formula; system; functional; remark; result
H substituting for one Si atom in the top layer of the Co/Si-terminated CoSi2(110) surface; H sits at the side of the vacancy, whose formation is included; rev-vdW-DF2; metastable, as the impurity lies lower away from the site; "height of the hydrogen atom over the uppermost atoms of the pristine surface -0.19 Å; H displacement from the ideal lattice site 1.03 Å; distance from the hydrogen atom to its nearest cobalt neighbor 1.61 Å; distance from the hydrogen atom to its nearest silicon neighbor 1.74 Å; Bader charge on H -0.37 e; max. host atom displacement 0.18 Å"
single H_Ru defect on a site 3.9 Å under the stepped (10-15) surface of Ru; H sits at the side of the vacancy, whose formation is included; rev-vdW-DF2; -; "height of the hydrogen atom over the uppermost atoms of the pristine surface -4.77 Å; H displacement from the ideal lattice site 1.38 Å; distance from the hydrogen atom to its nearest ruthenium neighbor 1.94 Å; Bader charge on H -0.13 e; max. host atom displacement 0.04 Å"
Rh(110) with one top-layer Rh atom replaced by H; H sits at the side of the vacancy, whose formation is included; rev-vdW-DF2; -; "height of the hydrogen atom over the uppermost atoms of the pristine surface 0.26 Å; H displacement from the ideal lattice site 1.56 Å; distance from the hydrogen atom to its nearest rhodium neighbor 1.75 Å; Bader charge on H -0.13 e; max. host atom displacement 0.07 Å"
H_Rh defect 0.2 Å beneath the Al/Rh-terminated (110) surface of RhAl; H sits at the side of the vacancy, whose formation is included; rev-vdW-DF2; -; "height of the hydrogen atom over the uppermost atoms of the pristine surface 0.97 Å; H displacement from the ideal lattice site 2.17 Å; distance from the hydrogen atom to its nearest rhodium neighbor 1.71 Å; distance from the hydrogen atom to its nearest aluminum neighbor 1.88 Å; Bader charge on H -0.43 e; max. host atom displacement 0.11 Å"